First-principles data

HSE06 hybrid DFT run on rhombohedral AgCl (silver chloride) (space group R3m, rhombohedral), Zn_Ag (site 1 of 4), substituted fraction x = 1/16 finished: computed widest gap near the Fermi level = 2.357 eV, computed gap between filled and empty levels = 0.000 eV [lab value: undoped AgCl (phase not stated): band gap = 3.2 eV (50 K)]
HSE06 hybrid DFT run on K3AuSn4 (space group Pmmn), Sb substituting for Sn (site 2 of 2), 1 in 16 finished: computed gap between filled and empty levels = 0.000 eV
HSE06 hybrid DFT run on tetragonal Sc4MoAl3 intermetallic (space group I4/mmm, tetragonal) finished: shear modulus (Hill average) = 60.32 GPa, Young's modulus (Hill average) = 148.9 GPa, elastic constant C11 = 195.4 GPa, elastic constant C12 = 13.26 GPa, elastic constant C13 = 69.93 GPa, elastic constant C33 = 143.6 GPa
r2SCAN meta-GGA run on Au4In3Sn3 (space group P3m1), Ag substituting for Au (site 1 of 4), 1 in 12 finished: substitution energy = 0.64 eV
r2SCAN meta-GGA run on rhombohedral NiAgCu2 intermetallic (space group R3m, rhombohedral), (11-20) face, film 3.9 angstroms in thickness finished: magnetic moment = 0.15 μB/atom
HSE06 hybrid DFT run on rhombohedral Cu3VS3Te (space group R3m, rhombohedral), As_Te, substituted fraction x = 1/4 (remark: doubtful: it includes the strain energy of another functional's geometry) finished: substitution energy = 1.46 eV
r2SCAN+rVV10 run on orthorhombic CrRu3 intermetallic (space group Imm2, orthorhombic), (100) face, film 8.0 angstroms in thickness (remark: doubtful: it includes the strain energy of another functional's geometry) finished: surface energy = 3.61 J/m2
DFT-LDA run on ScNi2B2C (space group I4/mmm), (100) surface, 10.0 Å film finished: work function = 4.73 eV